Simulation summary

Within r2SCAN+rVV10, the orthorhombic HfTe5(010)/bcc Ta(111) interface is found to have a work of separation of 2.50 J/m², a shortest distance across of 2.70 Å and a contact potential of 0.664 eV. Within r2SCAN+rVV10, Pm-3m YPt3(100) on Fm-3m Cu(100) is found to have a work of separation of 3.99 J/m², a shortest distance across of 2.53 Å and a contact potential of 0.767 eV. the monoclinic NbAs2(001)/trigonal Si3N4(10-10) interface was studied in r2SCAN+rVV10 (remark: this method failed a lab check: work of separation), where its work of separation equals 2.39 J/m². a cubic CsBr(110)/trigonal HfS2(0001) junction was studied in r2SCAN+rVV10 with HSE06 band edges, where its valence offset (film less substrate) equals 0.400 eV and its conduction offset (film less substrate) equals 4.12 eV. Within r2SCAN+rVV10 with HSE06 band edges, a trigonal CaO2H2(0001)/hexagonal ZnO(0001)B junction, lattice match 3 is found to have a valence offset (film less substrate) of -1.92 eV and a conduction offset (film less substrate) of 1.70 eV. the SnSb2Te4/InSe vdW heterojunction was studied in r2SCAN+rVV10, where its binding energy equals 13.1 meV/Å², its spacing equals 3.56 Å and its interface dipole equals -0.0506 eV. Within HSE06 with spin-orbit coupling where it matters, at 300 K, ordered Ga0.5Al0.5N [P3m1] is found to have a density-of-states mass of the electrons in HSE06 of 0.26 mₑ. the hexagonal NbN(10-10)/monoclinic Cu2SiS3(010) interface was studied in r2SCAN+rVV10 (remark: this method failed a lab check: work of separation), where its work of separation equals 0.721 J/m². Within r2SCAN+rVV10 with HSE06 band edges, a tetragonal InGaAs2(100) [zincblende (110)]/orthorhombic AgCu2PS4(110) junction is found to have a valence offset (film less substrate) of 0.539 eV and a conduction offset (film less substrate) of -1.40 eV. the tetragonal HfO2(100)/cubic Sc2O3(110) interface was studied in r2SCAN+rVV10, where its work of separation equals 3.33 J/m², its shortest distance across equals 2.04 Å and its interface dipole equals 0.260 eV. Amm2 BaTiO3(100) on R-3m Sr3V2O8(0001) was studied in r2SCAN+rVV10 with HSE06 band edges, where its valence offset (film less substrate) equals 0.483 eV and its conduction offset (film less substrate) equals -1.23 eV. Within r2SCAN meta-GGA, BIr2 [P63/mmc] is found to have a magnetic moment of 0.00 μB per atom. the cubic LiBr(100)/cubic MgSe(100) interface was studied in r2SCAN+rVV10, where its work of separation equals 0.693 J/m², its shortest distance across equals 2.66 Å and its interface dipole equals -0.543 eV. Within r2SCAN meta-GGA, a TaW gate electrode on a-HfO2 (remark: a learned potential made the glass; this method failed a lab check: effective work function on HfO₂) is found to have an effective work function of 3.83 eV. Within r2SCAN+rVV10, the fcc Cu(111)/hexagonal PrBr3(10-10) interface is found to have a shortest distance across of 2.62 Å and an interface dipole of 0.692 eV. Within r2SCAN+rVV10, Fm-3m TiC(100) on Fm-3m LaS(100) is found to have a work of separation of 1.46 J/m², a shortest distance across of 2.63 Å and a contact potential of 2.57 eV. Within r2SCAN+rVV10 with HSE06 band edges, Fm-3m Au(100) on Cmcm Sr3Sn2O7(100) (remark: this method failed a lab check: a barrier's change between two metals on one substrate) is found to have an electron barrier of 1.58 eV and a hole barrier of 2.55 eV. Within r2SCAN+rVV10 with HSE06 band edges, a cubic SrS(100)/CaFe2O4-type SrIn2O4(001) junction is found to have a valence offset (film less substrate) of 1.01 eV and a conduction offset (film less substrate) of 0.940 eV. the orthorhombic NiGe(101)/rhombohedral Ba2NF(0001) interface was studied in r2SCAN+rVV10, where its shortest distance across equals 2.01 Å and its interface dipole equals 1.93 eV. the hexagonal NaO(10-10)/cubic SrO(100) interface was studied in r2SCAN+rVV10, where its work of separation equals 0.991 J/m², its shortest distance across equals 2.27 Å and its interface dipole equals -0.634 eV. Within r2SCAN meta-GGA, Ir3Rh5 [P4/mmm] is found to have a shear modulus of 188 GPa and a Young's modulus of 471 GPa. W3Ni on amorphous ZrO2 was studied in r2SCAN meta-GGA (remark: a learned potential made the glass), where its work function of the parted electrode equals 4.37 eV and its unrelaxed work of separation equals 2.90 J/m². Within r2SCAN+rVV10 with HSE06 band edges, the HfSeS/MoSeS vdW heterojunction is found to have an electron barrier from the lower sheet into the upper of -0.366 eV. the cubic Li2Te(111)/hexagonal WSe2(0001) interface, lattice match 2 was studied in r2SCAN+rVV10, where its work of separation equals 0.291 J/m², its shortest distance across equals 2.90 Å and its interface dipole equals -0.103 eV.